First-principles data

compound & system & functional & remark & result \\
\hline
borophosphosilicate glass (Si28B6P4O75, B:P:Si = 3:2:14) & reaction B-O + H2 → B-H + H-O of one molecule with one B-O bond, at one 1.36 Å bond picked for a low product, with the attacked B bonded to 3 O, and the leaving O to 1 B and 1 Si at an angle of 149° to the bond & PBE0-D3(BJ) on r2SCAN+rVV10 geometries & barely checked against measurements; the glass is a bond-switching model; probably about 0.2 eV too low, to judge by coupled cluster on molecules & TS energy (relative to the isolated molecule and bare glass) 2.04 eV; energy barrier relative to the most stable pre-reaction complex at the bond 2.15 eV \\
AlN with an amorphous structure & one Ne atom, at one cell's bottleneck, in a ring of 4 Al and 4 N atoms, centred 1.68 Å from the nearest atom of the undisturbed glass, closest contact Ne to Al 2.04 Å & transition-state theory on r2SCAN+rVV10 & not checked against measurements; a learned potential made the glass; bonds of the glass change; uncertain by an order of magnitude or more; a real film may be far more permeable & decadic logarithm of the gas permeability coefficient in mol·m⁻¹·s⁻¹·Pa⁻¹ for that cell at infinite dilution and 25 °C -80.4; decadic logarithm of the gas permeability coefficient in mol·m⁻¹·s⁻¹·Pa⁻¹ for that cell at infinite dilution and 200 °C -56.0; decadic logarithm of the gas permeability coefficient in mol·m⁻¹·s⁻¹·Pa⁻¹ for that cell at infinite dilution and 400 °C -43.6 \\
bare W(110) & Cl atom (bonded to Hf) of intact adsorbed HfCl4, coverage 0.88 per nm² & RPBE ΔSCF on r2SCAN+rVV10 geometries & its lab check passed, but had no case like this; a charge-transfer final state, so the main line may lie higher & Cl 2p3/2 XPS peak position on a Fermi-referenced binding-energy scale calibrated with one measured line 198.31 eV \\
HF2⁻-mediated Si–O bond scission in the SiO2 model cluster Si(OH)F2-OSiH3 in water & no further explicit waters, etchant at 1 mol/L, associative path & ωB97M-V/SMD//B3LYP-D4 & this method missed its lab check; with so few waters the separated reactants lie too high, so the etchant seems too reactive & in vacuo electronic energy contribution to the free energy of activation at 25 °C 37.5 kJ mol⁻¹; continuum solvation contribution to the Gibbs energy of activation at 25 °C 11.1 kJ mol⁻¹; vibrational zero-point term in the activation Gibbs energy at T = 25 °C -3.5 kJ mol⁻¹; thermal enthalpy contribution to ΔG‡ at 25 °C -1.7 kJ mol⁻¹; ΔG‡ − ΔH‡ at 25 °C (entropic term, −TΔS‡) 3.6 kJ mol⁻¹ \\
otherwise H-terminated Si(110) & reaction Si2H6(g) → SiH3* + SiH3* (dissociative adsorption) at two bonded surface atoms (bare Ge and bare Ge), 1.25 nm² cell & RPBE//r2SCAN+rVV10 & r2SCAN+rVV10 missed its lab check on barriers & activation barrier from the adsorbed state 0.94 eV; transition-state energy relative to the separated reactants 1.18 eV; activation energy for the back reaction 2.09 eV; overall activation energy, largest rise from any state to a later one 1.18 eV \\
free-standing monolayer 1H-MoS2 with one Nb_Mo substitutional defect and one adsorbed Ag atom & at the transition state for passing through & r2SCAN+rVV10 & - & shortest Ag-Nb distance 2.91 Å; E_def of the sheet 6.85 eV \\
amorphous Zn2SiO4 & reaction Zn-O + H2O → Zn-OH + H-O of one molecule with one Zn-O bond, at one 1.96 Å bond picked as typical, with the attacked Zn bonded to 4 O, and the leaving O to 1 Si and 2 Zn at angles of 113° and 121° to the bond & transition-state theory on r2SCAN+rVV10 & not checked against measurements; a learned potential made the glass; other bonds change too; the search is unsure in glasses with a metal; no tunnelling or back reaction & log10 of the reaction rate constant k in s⁻¹ at 400 °C, starting from the molecular precursor state beside the bond 5.5; base-10 logarithm of the per-bond reaction rate in s⁻¹ under equilibrium with the gas phase (p = 1 bar, T = 400 °C) -0.9; log10 of the reaction rate constant k in s⁻¹ at 900 °C, starting from the molecular precursor state beside the bond 8.9; base-10 logarithm of the per-bond reaction rate in s⁻¹ under equilibrium with the gas phase (p = 1 bar, T = 900 °C) 1.4 \\
clean Si(001)-(2×1) surface, εxx = εyy = −3.0% & reaction Ge2H6(g) → GeH3* + GeH3* (dissociative adsorption; the two halves go to facing atoms of two dimer rows) at whichever two nearby dimer atoms give the lowest path (bare Si and bare Si), 2.22 nm² cell & RPBE//r2SCAN+rVV10 & not checked against measurements & adsorption energy before reaction, E(adsorbed) − E(separated) 0.04 eV; energy of the product at the best site found, relative to the separated reactants -1.64 eV \\
gaseous BeF2 & - & PBE0-D3(BJ) & - & dipole moment of the molecule, μ 0.00 D; HOMO energy, E_HOMO -11.78 eV; calculated frontier orbital energy gap 11.01 eV; zero-point vibrational energy (ZPVE) 17.6 kJ mol⁻¹; S⦵(298 K) 228 J/(mol K); harmonic frequency of the mode with the highest IR intensity 1568 cm⁻¹ \\
gas-phase dissociation InMe(tBu) → InMe + tBu & - & CCSD(T)//ωB97X-D3(BJ) & not checked against measurements & BDE(0 K) 0.69 eV \\
gas-phase dissociative ionization e⁻ + ZnMe(nPr) → Zn(nPr)⁺ + CH3 + 2 e⁻ & - & CCSD(T)//ωB97X-D3(BJ) & not checked against measurements & thermochemical threshold Eth(0 K) 9.98 eV \\
gaseous PdI⁻ & singlet, anion of: palladium monoiodide & ωB97X-D3(BJ) & - & distance between the palladium and iodine atoms 2.544 Å \\
Be-doped GaAs (F-43m, 3.4×10²⁰ cm⁻³, 1.56% of Ga sites substituted) & periodic array of neutral dopants, at the undoped r2SCAN lattice & r2SCAN meta-GGA & not checked against measurements & spin-orbit correction to the Fermi level's depth below the valence band maximum of the undoped host with rigid bands at the same hole density 0.086 eV \\
Ce-substituted Pbca Hf0.5Zr0.5O2 (antipolar orthorhombic), Ce/(all cations) = 3.12% & stress-free, one quasi-random Zr16Hf15CeO64 cell & HSE06 on r2SCAN+rVV10 geometries & not checked against measurements & energy relative to the polar orthorhombic Pca2_1 phase -8.8 meV per formula unit \\
gaseous FeCpMe(CO)⁻ & doublet, anion of: carbonyl(cyclopentadienyl)(methyl)iron & r2SCAN-D4//ωB97X-D3(BJ) & - & electronic energy of the quartet relative to the doublet 0.71 eV \\
polar orthorhombic (Pca21) HfO2 with Y on 6.25% of the cation sites and F on 3.12% of the anion sites & stress-free, one quasi-random Hf30Y2O62F2 cell, lowest unconstrained path found for polarization reversal in 32 formula units & r2SCAN+rVV10 & - & V/N_cation at the transition state 33.26 Å3; calculated VBM–CBM gap (at the transition state) 5.02 eV \\